[DFT-LDA] monoclinic Sn₂S₃Se [Pm] (remark: doubtful): mh* (harmonic average over directions) = 0.710 mₑ
[GGA-PBEsol] triclinic Ga₄Sc₃AlO₁₂ [P1]: mh* (harmonic average over directions) = 4.264 mₑ, ΔE_mix vs. Cm GaAlO₃ and Cm GaScO₃ = -18.03 meV per atom
[GGA-PBE] orthorhombic CdZnGeO₄ [Pmma] (remark: doubtful): mh* (harmonic average over directions) = 2.960 mₑ
[GGA-PBEsol] orthorhombic BaSrHfTiO₆ [Pmmm] (remark: doubtful): mh* (harmonic average over directions) = 1.280 mₑ
[LDA+U] tetragonal BaPbMoWO₈ [I-4]: mh* (harmonic average over directions) = 2.178 mₑ, ΔE_mix vs. I-4 Pb₂MoWO₈ and I-4 Ba₂MoWO₈ = 5.430 meV per atom
[GGA-PBE] monoclinic GaAlSiO₅ [Pc]: mh* (harmonic average over directions) = 2.442 mₑ
[GGA-PBEsol] GdAlO3 [C2/m] (remark: doubtful): mh* (harmonic average over directions) = 2.708 mₑ
[mBJ] rhombohedral La₂LuScO₆ [R3]: mh* (harmonic average over directions) = 1.504 mₑ
[AM05] triclinic Al₂InGa₃As₂N₄ [P1] (remark: doubtful): mh* (harmonic average over directions) = 0.288 mₑ
[GLLB-SC] SnPtSe₄, two-dimensional (2D) nanosheet: mh* (harmonic average over directions) = 0.464 mₑ
[GGA-PBEsol] BeZnCdTe3 [Cc]: mh* (harmonic average over directions) = 0.235 mₑ, VRH shear modulus G = 23.44 GPa, E_Hill = 60.74 GPa, highest zone-center phonon frequency of the computed cell = 454.1 1/cm, ΔE_mix vs. Imm2 BeZn₂Te₃ and Imm2 BeCd₂Te₃ = 3.639 meV per atom, isotropic Poisson ratio (VRH) = 0.296
[GLLB-SC] Bi2SbAsS4I4 [Pm] (remark: doubtful): mh* (harmonic average over directions) = 0.774 mₑ
[r2SCAN meta-GGA] cubic Sr₂TiSnO₆ [Fm-3m] (remark: doubtful): mh* (harmonic average over directions) = 1.103 mₑ
[PBE+D4] LuOBiS2 [P4/nmm]: mh* (harmonic average over directions) = 0.173 mₑ
[rev-vdW-DF2] rhombohedral GeCrTe₃ [R-3], two-dimensional (2D) nanosheet, 1 layer (remark: doubtful: the gap is so narrow that the bands may be inverted): mh* (harmonic average over directions) = 0.181 mₑ
[GGA-PBE] monoclinic Cd₄Zn₃HgSe₈ [Cm]: mh* (harmonic average over directions) = 0.129 mₑ, ΔE_mix vs. Pmn21 CdHgSe₂ and Pmn21 CdZnSe₂ = 4.227 meV per atom